{"compound": "InBN2", "space_group": "I-42d", "system": "(110) surface, 9.5 Å film", "method": "PBEsol", "ionization potential [eV]": 5.08}
{"compound": "Sn2GeSi(0 1 0) slab", "space_group": "Pm, No. 6", "system": "H-capped slab of thickness 6.4 Å", "method": "r2SCAN", "ionization potential [eV]": 5.14}
{"compound": "CaAl2Te4", "space_group": "I422", "system": "(100) surface, 16.0 Å film", "method": "sX-LDA", "ionization potential [eV]": 6.14}
{"compound": "NbS2H", "space_group": "R3m, No. 160", "system": "two-dimensional structure, layer count 3", "method": "r2SCAN", "remark": "doubtful", "ionization potential [eV]": 6.42}
{"compound": "Zr3S3Se2Te", "space_group": "Cm, No. 8", "system": "two-dimensional structure, layer count 2", "method": "TASK", "remark": "doubtful", "ionization potential [eV]": 5.34}
{"compound": "Al5NP3As(1 0 0) slab", "space_group": "Imm2, No. 44", "system": "3.8 Å thin film", "method": "PBEsol", "ionization potential [eV]": 5.28}
{"compound": "zircon-type ScAsO4(1 1 0) slab", "space_group": "I4_1/amd, No. 141", "system": "4.8 Å thin film", "method": "r2SCAN", "ionization potential [eV]": 8.23}
{"compound": "AgTlS(0 1 0) slab", "space_group": "Pnma, No. 62", "system": "8.7 Å thin film", "method": "r2SCAN", "ionization potential [eV]": 5.34}
{"compound": "YLuS3(1 1 0) slab", "space_group": "Cmcm, No. 63", "system": "10.7 Å thin film", "method": "r2SCAN", "ionization potential [eV]": 5.51}
{"compound": "Lu2CCl2", "space_group": "R-3m", "system": "sheet, 1 layer", "method": "r2SCAN", "ionization potential [eV]": 5.86}
{"compound": "CsZnAs", "space_group": "C2/m", "system": "(010) surface, 10.4 Å film", "method": "r2SCAN", "ionization potential [eV]": 3.52}
{"compound": "MgPbS2(1 0 0) slab", "space_group": "C2/m, No. 12", "system": "5.6 Å thin film", "method": "PBEsol", "ionization potential [eV]": 4.70}
{"compound": "W4MoS6Te4", "system": "two-dimensional structure", "method": "HISS", "remark": "doubtful", "ionization potential [eV]": 5.31}
{"compound": "β-CsBiS2(0 0 1) slab", "system": "3.6 Å thin film", "method": "PBEsol", "ionization potential [eV]": 4.43}
{"compound": "ZrSSe", "space_group": "Pmn21", "system": "sheet, 3 layers", "method": "rVV10", "remark": "doubtful", "ionization potential [eV]": 5.94}
{"compound": "LaYO2Te(1 0 0) slab", "space_group": "I4mm, No. 107", "system": "8.0 Å thin film", "method": "rVV10", "ionization potential [eV]": 2.96}
{"compound": "InGaBi2", "space_group": "I-42d", "system": "(110) surface, 4.6 Å film", "method": "r2SCAN", "ionization potential [eV]": 4.57}
{"compound": "K2LiScCl6(1 0 0) slab", "space_group": "I4/m, No. 87", "system": "13.8 Å thin film", "method": "HISS", "ionization potential [eV]": 8.44}
{"compound": "LiCrSe2(10-10) slab", "space_group": "P-3m1, No. 164", "system": "9.5 Å thin film", "method": "r²SCAN+rVV10", "ionization potential [eV]": 5.60}
{"compound": "HfTiSnS6", "system": "neutral antisite titanium on the hafnium sublattice (Ti_Hf) in a sheet, simulation box of 36 atoms", "method": "SG4", "remark": "doubtful", "ionization potential [eV]": 6.26}
{"compound": "Sn3GeS4Se4", "system": "sheet", "method": "rev-vdW-DF2", "ionization potential [eV]": 6.14}
{"compound": "MgCdSeTe(0 1 0) slab", "space_group": "Cc, No. 9", "system": "4.4 Å thin film", "method": "TM", "ionization potential [eV]": 5.92}
{"compound": "Ta3TeI7", "space_group": "P63mc", "system": "sheet, 2 layers", "method": "optB88-vdW", "remark": "doubtful", "ionization potential [eV]": 5.34}
{"compound": "Mg2Zn3S5(1 0 0) slab", "space_group": "Imm2, No. 44", "system": "7.7 Å thin film", "method": "rMS-RPBEl", "ionization potential [eV]": 6.17}
{"compound": "AgBiSF2(1 0 0) slab", "space_group": "Cmcm, No. 63", "system": "7.6 Å thin film", "method": "PBEsol", "ionization potential [eV]": 6.13}
{"compound": "Ag2TlAsS4(0 0 1) slab", "space_group": "I222, No. 23", "system": "12.1 Å thin film", "method": "rSCAN", "ionization potential [eV]": 5.49}
{"compound": "alpha-ThCl4(1 0 0) slab", "system": "6.4 Å thin film", "method": "HSE06", "remark": "doubtful: the cells may differ in a second way, such as a distortion that only some of them made, so their differences needn't come from the stated change", "ionization potential [eV]": 9.17}
{"compound": "HfTiSSe3", "space_group": "C2/m, No. 12", "system": "two-dimensional structure, 1-layer", "method": "HSE06+D3", "ionization potential [eV]": 5.86}
{"compound": "RaAg2SiSe4", "space_group": "I222", "system": "(100) surface, 10.3 Å film", "method": "PBEsol", "remark": "doubtful: the cells may differ in a second way, such as a distortion that only some of them made, so their differences needn't come from the stated change", "ionization potential [eV]": 4.71}
{"compound": "In4GaAs5(1 0 0) slab", "space_group": "I-4, No. 82", "system": "14.2 Å thin film", "method": "MS0", "ionization potential [eV]": 4.71}
{"compound": "KCN6O2(0 1 0) slab", "space_group": "P-1, No. 2", "system": "12.1 Å thin film", "method": "r2SCAN", "ionization potential [eV]": 6.63}
{"compound": "In6TeS2Se3", "space_group": "Cm", "system": "sheet, 2 layers", "method": "HSE06+D3(BJ)", "remark": "doubtful", "ionization potential [eV]": 5.99}